DFT results

| formula | symmetry | system | functional | remark | result |
|---|---|---|---|---|---|
| Ga2 In1 Se2 Te1 | - | ultrathin sheet, +3% in-plane uniaxial strain perpendicular to the shortest lattice vector, other dimensions fixed | SCAN | doubtful | ionization potential 5.50 eV |
| Al3 Ga3 N4 P2 | P3m1 | - | PET-OMat-S (machine-learned potential) | without LO-TO splitting | top optical phonon 699 cm⁻¹ |